Simulation summary

With HSE06 hybrid DFT, we obtain for CrO (chromium(II) oxide) (space group P4<sub>2</sub>/mmc) a theoretical energy gap of 2.8 eV. With r²SCAN+rVV10, we obtain for Ca2ThBr6 (space group P3m1) a theoretical energy gap of 0.5 eV. With HSE06 hybrid DFT, we obtain for AlGeTe (space group P-3m1) a theoretical energy gap of 1.3 eV. With HSE06 hybrid DFT, we obtain for LiBeBN2 (space group P2/m) a theoretical energy gap of 3.5 eV. Experiment gives BiLaBa2O6 (phase not stated) an optical gap of 1.77 eV (powder, square-root (indirect-type) extrapolation, diffuse reflectance). With DD-r²SCANH with spin-orbit coupling, we obtain for BiLaBa<sub>2</sub>O<sub>6</sub> (space group Fm-3m) a theoretical energy gap of 4.6 eV. With HSE06 hybrid DFT, we obtain for BiNa<sub>6</sub>H<sub>2</sub>Br (space group P4/mmm) a theoretical energy gap of 0.8 eV. Calculations on Cd<sub>2</sub>GeSi<sub>3</sub>As<sub>4</sub> (space group P1) with HSE06 hybrid DFT yield a theoretical energy gap of 1.4 eV. With an optimally tuned hybrid, we obtain for BeLiN (space group Pnma) a theoretical energy gap of 3.6 eV.